Simulation summary

formula & space group & case & method & remark & result & measured \\
\hline
MnIn$_{12}$ & Im$\bar{3}$, #204 & under 1 GPa & DFT-LDA & - & density of states N(E) averaged over approximately E$_F$ ± 0.4 eV 0.531 states/eV per atom; spin polarization around the Fermi energy -19.32 %; largest on-site spin moment 3.392 Bohr magnetons & - \\
Y$_6$Ir$_4$AgAu & I4/mmm, #139 & - & rev-vdW-DF2 & doubtful: it includes the strain energy of another functional's geometry & enthalpy of formation -0.76 eV/atom & - \\
Sc$_2$MnNi & P4/mmm, #123 & - & revTPSS & - & net spin moment 0.75 μB/atom & - \\
NbTa5Mo6 & Immm & at 9 GPa & r2SCAN+SOC & - & density of states N(E) averaged over approximately E$_F$ ± 0.4 eV 0.665 states/eV per atom & - \\
chalcopyrite ZnSiP2 & I-42d & -2.4% biaxial strain in the (110) plane, other dimensions held & revPBE0 & - & calculated E$_{gap}$ 2.46 eV & unstrained ZnSiP2 (chalcopyrite, I-42d): band gap 2.07 eV \\
Sc2Ta2BC2 & P1 & - & SevenNet-0 (machine-learned potential) & - & G$_H$ 65.42 GPa; Hill-averaged Young's modulus 169.1 GPa; ν$_H$ 0.292; v$_L$ (polycrystal) 5.233 km/s; transverse sound velocity v$_t$ of the polycrystalline aggregate 2.836 km/s; Debye characteristic temperature from elastic data 389.1 K & - \\
SbNbO$_4$ & C2/c, #15 & - & r2SCAN meta-GGA & - & enthalpy of formation -2.26 eV/atom & - \\
NaBrF6 & R-3m & - & DFT-LDA & - & lowest Γ-point phonon frequency excluding acoustic modes (imaginary reported as negative) -62.49 1/cm & - \\
RbMnS$_2$ & I$\bar{4}$m2, #119 & cell parameters taken from RbMnSe$_2$ & DFT (PBEsol) & - & density of states N(E) averaged over approximately E$_F$ ± 0.2 eV 0.516 states/eV per atom; mean carrier speed at the Fermi energy 2.822 10⁵ m/s; spin polarization around the Fermi energy 99.80 %; largest on-site spin moment 3.602 Bohr magnetons; MAE (positive for easy axis) 0.062 meV per atom; magnetocrystalline anisotropy energy density (positive for an easy axis) 0.368 MJ/m³ & - \\
Ru5RhPt2 & P3m1 & +1.5% uniaxial strain along [11-20] & mBEEF & - & density of states N(E) averaged over approximately E$_F$ ± 0.2 eV 1.003 states/eV per atom & - \\
C2H8FN4O4P & Cc & - & r2SCAN+D3(BJ) & - & calculated lowest direct band-gap energy E$_{dir}$ 5.588 eV & - \\
TcCuF$_6$ & R$\bar{3}$, #148 & ε$_{biax}$ = -0.75% in the (0001) plane & SevenNet-0 (machine-learned potential) & - & strain energy per atom 0.090 meV per atom; ⟨σ$_∥$⟩ (tension positive) -0.133 GPa & - \\
FePdNi & I4mm, #107 & - & WC & - & density of states N(E) averaged over approximately E$_F$ ± 0.2 eV 0.803 states/eV per atom; mean carrier speed at the Fermi energy 3.813 10⁵ m/s; spin polarization around the Fermi energy -56.85 %; largest on-site spin moment 2.848 Bohr magnetons & - \\
ordered GeS$_{0.4}$Se$_{0.2}$Te$_{0.4}$ & C2/m, #12 & - & r2SCAN meta-GGA & - & crystal density 5.518 g/cm^3; average distance from each atom to its closest neighbor 2.746 angstrom; lattice parameter a 13.32 angstrom; b-axis length 4.017 angstrom; c 9.811 angstrom; conventional unit cell angle β 119.2 deg & - \\
Ba$_4$MnCuSi$_6$ & Fmm2, #42 & - & HSE06 hybrid DFT & not the ground state & enthalpy of formation -0.41 eV/atom & - \\
Ir$_3$Se$_2$Te$_4$ & C2/m, #12 & +1.5% strain along [100], no Poisson relaxation & DFT (PBEsol) & - & density of states N(E) averaged over approximately E$_F$ ± 0.2 eV 0.178 states/eV per atom; strain energy per atom 3.508 meV per atom; σ$_{uniaxial}$ (tensile > 0) 3.355 GPa & - \\
SnSHCl & R3m, #160 & - & LDA (VWN) & - & calculated E$_{gap}$ 0.00 eV & - \\
Ta2RuCo & P4/mmm & - & DFT (PBEsol) & - & V/N 14.7 Å³ per atom & - \\
LaIrGe$_3$ & I4mm, #107 & - & DFT (PBEsol) & - & density of states N(E) averaged over approximately E$_F$ ± 0.2 eV 0.306 states/eV per atom & - \\
LiNiO6I & P312 & - & DFT (PBEsol) & - & elastic modulus C$_{33}$ 73.15 GPa; elastic modulus C$_{44}$ 10.64 GPa; ν$_H$ 0.297 & - \\
V$_2$Mn$_3$CoSi$_2$ & R3m, #160 & - & r2SCAN meta-GGA & - & compression modulus 271 GPa & - \\
D019 WIr$_3$ & - & - & DFT-LDA & doubtful & density of states N(E) averaged over approximately E$_F$ ± 0.2 eV 0.606 states/eV per atom & - \\
discandium trisulfide (Sc$_2$S$_3$) & Fddd, #70 & under uniaxial strain of -1.6% in the [001] direction & HSE06 hybrid DFT & - & longest Sc–X distance (X = first-shell neighbor) 2.609 angstrom; ⟨ε$_⊥$⟩ 0.378 % & - \\
ordered In$_{0.5}$Ga$_{0.25}$Al$_{0.25}$P & R3m, #160 & ε$_{biax}$ = -0.8% in the (0001) plane & DFT (PBEsol) & - & electron effective mass m* 0.11 mₑ & - \\